crystal  symmetry  system  theory  remark  result  experiment
NbTaTi$_{2}$O$_{8}$  C222, #21  -  r²SCAN  -  DOS within ~0.4 eV of E$_{F}$ 0.436 states/eV per atom; spin polarization ratio near the Fermi energy 72.02 %; largest atomic spin magnetic moment 0.569 μB  -
Cu$_{2}$ZnGaTe$_{4}$  C2, #5  -  HSE06  -  DOS within ~0.4 eV of E$_{F}$ 0.376 states/eV per atom  -
TaNb2Ni2Al7  Cm  -  WC  -  DOS within ~0.4 eV of E$_{F}$ 0.610 states/eV per atom  -
Cu$_{2}$SnSb  Pmc2$_{1}$, #26  using the Au$_{2}$SnSb cell parameters  PBEsol  doubtful  DOS within ~0.4 eV of E$_{F}$ 0.469 states/eV per atom  -
Co$_{6}$TiSi$_{4}$  P$\bar{6}$m2, #187  pressurized to 8 GPa  TASK  -  DOS within ~0.4 eV of E$_{F}$ 0.620 states/eV per atom  -
MoAl$_{5}$  R$\bar{3}$c, #167  -  HSE06  -  DOS within ~0.4 eV of E$_{F}$ 0.228 states/eV per atom; ΔE relative to P321 3.12 meV atom⁻¹  -
Ru$_{6}$Al$_{4}$CuNi  P3m1, #156  using the Ru$_{6}$Co$_{4}$CuNi cell parameters  r2SCAN+rVV10  -  DOS within ~0.4 eV of E$_{F}$ 0.616 states/eV per atom  -
Y$_{3}$Hg$_{2}$Al$_{7}$  R$\bar{3}$m, #166  -  HSE06  -  DOS within ~0.4 eV of E$_{F}$ 0.281 states/eV per atom  -
Ta$_{6}$Te  C2/c, #15  -  MS1  -  DOS within ~0.4 eV of E$_{F}$ 0.678 states/eV per atom  -
Ti2MoRh  Fm-3m  -  vdW-DF-cx  -  DOS within ~0.4 eV of E$_{F}$ 0.818 states/eV per atom  -
Sc$_{6}$TeS$_{4}$  C2/m, #12  -  LDA  -  DOS within ~0.4 eV of E$_{F}$ 0.616 states/eV per atom  -
dhcp cobalt  -  ferromagnetically ordered  PBEsol  -  DOS within ~0.4 eV of E$_{F}$ 1.031 states/eV per atom; spin polarization ratio near the Fermi energy -54.42 %; largest atomic spin magnetic moment 1.605 μB  Co (phase not stated): ordered moment = 1.71 μB (for Co, spin moment, 3d plus 4s, neutron diffraction)